{"formula": "(111) face of bare gold", "case": "ordered monolayer of the phosphonic acid C6H2F5O3P (R-PO(OH)2 → RPO3H* + ½ H2, R = pentafluorophenyl)", "xc": "r2SCAN+rVV10 on rev-vdW-DF2 geometries", "remark": "not checked against measurements; without the herringbone reconstruction; a small difference, which magnifies errors", "differential reaction energy per molecule from 2.75 to 3.43 molecules/nm² (negative = favorable) [eV]": -1.5, "differential reaction energy per molecule from 3.43 to 3.92 molecules/nm² (negative = favorable) [eV]": -1.6}
{"formula": "bixbyite In2O3", "sg": "Ia-3", "case": "Te on O's site, net spin 1 μB at charge +1 and 0 μB at charge 0", "xc": "HSE06", "remark": "one charge is never the lowest (negative U); the host also self-traps holes; such values missed their lab check", "emission bandwidth at 0 K for hole capture by a center of charge 0 [eV]": 0.36}
{"formula": "TaN", "sg": "P-6m2", "case": "dissolved Be, rich limits set by the pure elements or spontaneous vacancies, ignoring other compounds", "xc": "optB86b-vdW on r2SCAN geometries", "remark": "not checked against measurements", "activation energy for interstitial diffusion at equilibrium under Ta-rich conditions, referenced to the most stable site [eV]": 4.21, "activation energy for interstitial diffusion at equilibrium under N-rich conditions, referenced to the most stable site [eV]": 6.52}
{"formula": "Ru", "sg": "P63/mmc", "case": "interstitial O paired with Cl sitting off-centre in the Ru vacancy, supercell of 96 sites, d(Cl–O) = 3.02 Å, no host neighbors in common, CN(Cl–Ru) = 3, CN(O–Ru) = 4", "xc": "r2SCAN", "relaxation volume difference ΔΩ_rel (pair minus sum of isolated defects) [Å³]": 0.1, "largest displacement among the host lattice atoms [Å]": 0.38, "QTAIM atomic charge q(Cl) [e]": -0.49, "d_min(Cl-Ru) [Å]": 2.30, "Cl off-site displacement [Å]": 0.59, "QTAIM atomic charge q(O) [e]": -0.97}
{"formula": "clean (111) surface of copper", "case": "C atom (bonded to 2 H, C and P) of intact adsorbed BuPO3H2, at a coverage of 0.67/nm²", "xc": "RPBE ΔSCF on r2SCAN+rVV10 geometries", "remark": "its lab check passed, but had no case like this", "BE(C 1s) relative to the Fermi edge with single-line experimental calibration [eV]": 285.15}
{"formula": "hydroxylated anatase TiO2(001), with 4.7 terminal OH per nm²", "case": "C atom (in C6H19N2Si, which has no bond to the surface; bonded to 3 H and N; C-N 1.46 Å) of reacted SiMe2(NMe2)2 (turned into C6H19N2Si (with H from the slab, with no bond to the surface)), coverage 0.78 per nm²", "xc": "HSE06 ΔSCF on r2SCAN+rVV10 geometries", "remark": "not checked against measurements; the real surface's full reconstruction is left out; other products may be lower", "C 1s photoemission peak shift on the binding-energy scale, taking C coordinated to 3 H and one N in vapor-phase SiMe2(NMe2)2 as zero [eV]": 0.13}
{"formula": "N vacancy decorated with 2 F atoms in the interfacial region of Si2N2O on Si(001)", "case": "z = 0.2 Å into Si, with z = 0 at interface 1", "xc": "HSE06", "remark": "one site in one model; this method missed its lab check", "isotropic Si-29 hyperfine coupling constant of the atom with the largest spin density, charge state 0 [MHz]": -353.6}
{"formula": "the third transition state in the aqueous oxidation of the In-P bond of In(OH)2(H2O)-PH2 (a cluster model of InP) by H2O2 with H3O⁺", "case": "3 further explicit waters, etchant at 1 mol/L, its parts already together, multistep oxidation; at this point: In-O forms and In-P breaks", "xc": "B3LYP-D4/C-PCM", "In–P_LG distance (LG: leaving group) [Å]": 3.110, "unsigned wavenumber of the imaginary mode [cm-1]": 60, "forming In–O bond distance [Å]": 2.435, "∠(forming bond, bond to LG) [deg]": 71}
{"formula": "PbSe", "sg": "Fm-3m", "case": "(111) cleavage, cleaved between atomic layers 1.78 Å apart, one surface Se-terminated and the other Pb-terminated", "xc": "r2SCAN", "rigid decohesion energy at an opening of 0.15 Å [J m-2]": 0.032, "rigid decohesion energy at an opening of 0.3 Å [J m-2]": 0.122, "rigid decohesion energy at an opening of 0.45 Å [J m-2]": 0.256, "rigid decohesion energy at an opening of 0.6 Å [J m-2]": 0.422, "rigid decohesion energy at an opening of 0.8 Å [J m-2]": 0.674, "rigid decohesion energy at an opening of 0.96 Å [J m-2]": 0.887}
{"formula": "thermal Ir ALD on Ir(211) (Ir(COD)Cp/purge/O2/purge/H2/purge)", "case": "doses: 10 Pa for 2 s then 100 Pa for 10 s then 100 Pa for 10 s, with 5 s purges, cod: 1,5-cyclooctadiene", "xc": "a mean-field microkinetic model on r2SCAN+rVV10//rev-vdW-DF2 (worse than guessing on published processes)", "remark": "this model missed its lab check; every site acts as a step edge in the model; the precursor already loosens a ligand as it lands; the model has no sink for the precursor's carbon, so any that stays limits growth; no growth of Ir; that may be false, as this functional puts deposition too far uphill", "net Ir gain per ALD cycle at a substrate temperature of 200 °C [atoms/nm²]": 0.00}
{"formula": "amorphous oxide with a metal composition of In:Ga:Zn = 2:1:2", "case": "Zn atom (bonded to 4 O; 3.85 Å from the defect) at interstitial H (charge -1; as a hydroxyl; nearest metals In at 2.6 Å, In at 2.6 Å, Zn at 2.8 Å, In at 2.9 Å and Zn at 3.1 Å)", "xc": "LAK on r2SCAN geometries", "remark": "such values missed their lab check; a learned potential made the glass; it may ionize in a larger cell; metals trap two of the electrons, and in HSE06 such forms are almost never as stable as charge +1", "⁶⁷Zn quadrupole coupling constant (C_Q) [MHz]": -24.6}
{"formula": "amorphous gallium zinc oxide with an atomic Ga:Zn ratio of 1:1", "case": "O atom (neighbours Ga at 1.90 Å (which has 4 O), Zn at 2.01 Å (4 O), Zn at 2.07 Å (4 O), Ga at 2.11 Å (5 O)), quenched sample no. 2, free of defects, convolved with a 1 eV broadening function, energies calibrated on the observed peak of ZnO", "xc": "LAK with a full core hole on r2SCAN geometries", "remark": "not checked against measurements; a learned potential made the glass", "O K-edge XANES peak height (absolute cross section, peak 1 of 2) [Mb]": 0.96, "O K-edge absorption cross section at the 2nd of 2 peaks [Mb]": 1.16}